Computed values

the gas-phase reaction MoF6 + SiH3NHSiH3 → Mo(N(SiH3)2)F5 + HF, second reactant: a molecular model of an imide bridge; surface modeled: silicon nitride by PBE0-D3(BJ)//ωB97X-D3(BJ) (remark: not checked against measurements) => reaction enthalpy ΔH_r (298 K) 21.7 kJ mol⁻¹
Hf0.5Zr0.5O2 (polar orthorhombic Pca2₁) doped with In on 18.8% of the cation sublattice and charge-balanced by vacancies on 4.69% of O sites, fully relaxed Hf13Zr13In6O61 supercell, one special quasi-random structure by r²SCAN+rVV10 (remark: the polar phase is strongly distorted; a more distorted form of the stress-free polar phase is lower) => average QTAIM atomic charge of In 2.00 e, average QTAIM atomic charge of Hf 2.73 e, average QTAIM atomic charge of Zr 2.68 e, average QTAIM atomic charge of O -1.35 e
CCC surface species on a NiSi2(111) slab with silicon termination by optB88-vdW//rev-vdW-DF2 (remark: the same calculation in rev-vdW-DF2 missed its lab check) => E_f (vs. CH4(g), H2(g)) 6.65 eV
Si(100)-(2×1) surface with one OH and one H per dimer and all OH groups aligned on one side of the row, (dimethylamino)trimethylsilane adsorbed, supercell area of 1.18 nm² by transition-state theory on r²SCAN+rVV10 (remark: not checked against measurements) => Arrhenius activation energy of molecular desorption at 250 °C 0.73 eV, log10 of the pre-exponential factor for molecular desorption in s⁻¹ at 250 °C 17.9, common logarithm of k_des in s⁻¹ for the molecularly adsorbed species leaving intact at 150 °C 9.2, common logarithm of k_des in s⁻¹ for the molecularly adsorbed species leaving intact at 250 °C 10.9, common logarithm of k_des in s⁻¹ for the molecularly adsorbed species leaving intact at 350 °C 12.0, common logarithm of k_des in s⁻¹ for the molecularly adsorbed species leaving intact at 450 °C 12.8
surface reaction CH2CCC_ads → CHCCC_ads + H_ads on single-crystal Ru(0001) by RPBE//rev-vdW-DF2 (remark: not checked against measurements) => reaction energy with each species adsorbed separately 0.00 eV
a free-standing (110) film of 8 cation layers cut from tetragonal (P42/nmc) Hf0.5Zr0.5O2, indexed on a 3.6 × 3.6 × 5.2 Å cell, Hf and Zr in alternate planes, with 2 H2O taken up on each face per 26 Å² cell by r²SCAN+rVV10 (remark: not checked against measurements; it may have no barrier to the lower form; only metastable) => energy with respect to the bulk monoclinic (P21/c) phase and isolated H2O at 0 K 45.8 meV per cation, ΔE above the lowest-energy configuration found for the same film 16 meV per cation
Al7BN8 [Cm], substitutional Ga impurity at the Al site, chemically ordered alloy, 4b site, 4 N neighbors, mean bond length 1.90 Å by G₀W₀@r²SCAN + r²SCAN relaxation energies (remark: a charge may not be stable; the host's gap may be too narrow; not converged with the cell's size; not checked against measurements) => E(+/2+) - E_VBM 1.12 eV
InGaZnO4 (amorphous), O atom (bonded to 1 In and 3 Zn at 1.96 to 2.09 Å), pristine structure from quench run 5 by r2SCAN (remark: such values missed their lab check; a learned potential made the glass) => C_Q(¹⁷O) -2.42 MHz, asymmetry parameter of the nuclear quadrupole interaction 0.60
the reaction COOH* → CO2* + H* on Pt(111) by RPBE//rev-vdW-DF2 (remark: not checked against measurements) => reaction energy with each species adsorbed separately -0.40 eV
gaseous RhCl(CO)2, name: dicarbonylchlororhodium by ωB97M-V without VV10//ωB97X-D3(BJ) (remark: not checked against measurements) => electronic contribution to the mean static polarizability 11.7 Å³
the gas-phase dissociation TeCl(OEt) → TeCl + OEt by PBE0-D3(BJ)//ωB97X-D3(BJ) (remark: not checked against measurements; a structure keeps a stray imaginary mode) => BDE(0 K) 2.07 eV
C54 TiSi2(001) / Si-terminated fluorite NiSi2(111) junction, bottom first and top last, 7:12 matched surface cells, strain ε_max = 2.5%, close-packed directions offset by 18° from each crystal to the one above, unit cell with a shortest and c longest by PBEsol (remark: the same calculation in r2SCAN missed its lab check; an idealized interface) => work of adhesion between TiSi2 (bottom) and NiSi2 (top) 2.17 J/m²